First-principles data

1. tetragonal BaSe2S [P-421m]: HISS calculated lowest direct band-gap energy E_dir 2.474 eV, harmonic mean of the directional hole effective masses 1.013 m_e, Voigt–Reuss–Hill shear modulus 19.42 GPa, Hill-averaged Young's modulus 48.90 GPa, elastic constant C11 53.15 GPa, elastic constant C12 33.21 GPa
2. trigonal KRhSe2 [P-3m1], on the lattice of KRhS2: r2SCAN calculated lowest direct band-gap energy E_dir 1.363 eV
3. trigonal InPCl6 [P312]: PET-MAD-S 1.6+D3(BJ) (machine-learned potential) volume 25.1 Å^3/atom
4. InGa2AlAs4 [C2/m]: r2SCAN density of states N(E) averaged over approximately EF ± 0.2 eV 0.349 states/eV per atom
5. PtSSe [C2/m]: rVV10 volume 22.1 Å^3/atom
6. tetragonal YPt6Sb [P4/mmm]: HISS volume 16.6 Å^3/atom
7. hexagonal HfCuZn4 [P6/mmm], on the lattice of HfPdZn4: MS2 density of states N(E) averaged over approximately EF ± 0.2 eV 0.400 states/eV per atom
8. rhombohedral V6WO12 [R-3], on the lattice of In6WO12: HSE06 total magnetic moment per atom 0.63 μ_B/atom